{"formula": "Ca2ScInO", "sg": "P4/mmm", "xc": "r²SCAN", "density of states at the Fermi level [per eV per atom]": 0.13}
{"formula": "RuIr2", "sg": "Immm, no. 71", "xc": "r²SCAN", "density of states at the Fermi level [per eV per atom]": 0.88}
{"formula": "YMnSi2", "sg": "P21/m, no. 11", "xc": "r²SCAN", "density of states at the Fermi level [per eV per atom]": 0.40}
{"formula": "Au3GaSi", "sg": "Cmcm, no. 63", "xc": "r²SCAN", "density of states at the Fermi level [per eV per atom]": 0.38}